First-principles data

| crystal | space group | case | functional | remark | result |
|---|---|---|---|---|---|
| m-zirconia | - | Nb atom occupying a Zr lattice site next to an O self-interstitial, charge -2, spin 1/2, about C1 symmetry, nucleus: Zr with 8 O at 2.08 to 2.52 Å, 3.39 Å from the atom with the most spin | r²SCAN on HSE06 geometries | not checked against measurements | quadrupole coupling eQVzz/h of ⁹¹Zr 36.4 MHz |
| ordered Hf$_{0.5}$Zr$_{0.5}$O$_{2}$ | Pc, #7 | Ta atom occupying a Hf lattice site, polar orthorhombic phase, Hf and Zr in alternate (001) planes, charge -1, spin 1, about C1 symmetry, nucleus: Zr with 7 O at 2.05 to 2.33 Å, 3.36 Å from the atom with the most spin | HSE | not checked against measurements | quadrupole coupling eQVzz/h of ⁹¹Zr 19.0 MHz; field-gradient asymmetry η 0.77 |